Computed values

Pt4GeSi3 (space group Pm) | PET-OMat-S (machine-learned potential) | ΔE_f -0.61 eV/atom
WO₂ (tungsten dioxide) (space group P2₁/c) | GGA-PBEsol | average DOS within approximately ±0.4 eV of the Fermi level 0.217 states/eV per atom
B1 zinc oxide(001), 12.8 Å thick film | PBE+D3(BJ) (remark: doubtful: it includes the strain energy of another functional's geometry) | γ_surf 0.93 J m-2
AsFPt (space group P3m1) | LDA (remark: doubtful: it includes the strain energy of another functional's geometry) | ΔE_f -0.80 eV/atom
GaO₃Sc(100) (space group C2/m), 6.3 Å thick film | GGA-PBE | γ_surf 0.47 J m-2
InBr (indium(I) bromide) (space group Cmcm), (010) face, 6.0 Å thick film | PET-MAD-S 1.6 (machine-learned potential) | γ_surf 0.10 J m-2
L12-ordered NiPd₃ | GGA-PBEsol | D_calc 11.51 g/cm³ | avg. NN distance r_NN 2.682 angstrom | a-axis length 3.792 angstrom | mean Ni–neighbor distance (12 nearest neighbors) 2.682 angstrom | mean Pd–neighbor distance (12 nearest neighbors) 2.682 angstrom
GeHfO₈Si₂ (space group P1̄) | GGA-PBEsol | calculated E_gap 2.43 eV
Zr2TaC2N (space group I4/mmm), (001) surface, 6.8 Å film | r²SCAN | workfunction 2.96 eV
AlCd₂Cr₃S₈ (space group R3̄m) | r2SCAN+rVV10 | G_VRH 34.79 GPa | Hill-averaged Young's modulus 92.68 GPa | largest local magnetic moment (spin contribution) 2.782 μ_B | energy of mixing ΔE_mix (reference states: CdCr₂S₄ and CdAl₂S₄, both in space group Fd3̄m) -2.025 meV atom⁻¹ | Hill-averaged Poisson ratio 0.332 | polycrystalline longitudinal elastic wave velocity v_l 5.811 km/s
As₂In₄PSb (space group P4̄2m) | LDA | ΔE_f -0.16 eV/atom
NiCo₂S₄ (nickel cobalt sulfide) (space group I4₁/amd), neutral vacancy on the Co sublattice, periodic cell with 28 atoms | GGA-PBEsol | average DOS within approximately ±0.4 eV of the Fermi level 0.644 states/eV per atom